Calculated properties

[DFT (PBEsol)] Ca₄ZnO₅ [I4, #79], +1.5% biaxial strain in the (001) plane, other dimensions held: elastic strain energy = 4.730 meV per atom, average in-plane stress (tensile positive) = 4.139 GPa
[DFT (PBEsol)] CuAlSiTe₄ [I4̄, #82], -3% biaxial strain in the (001) plane, other dimensions held: elastic strain energy = 12.94 meV per atom, average in-plane stress (tensile positive) = -2.578 GPa